Computed values

## VTe [Cmcm], -2% biaxial strain in the (001) plane
DFT-HSE06 results
magnetization M: 0.00 μB/atom

## AcMnTeO6 [P312]
DFT-HSE06 results
remark: doubtful: the run may have ended in a false, metastable or unconverged electronic or spin state
highest spin moment of any atom: 3.898 μB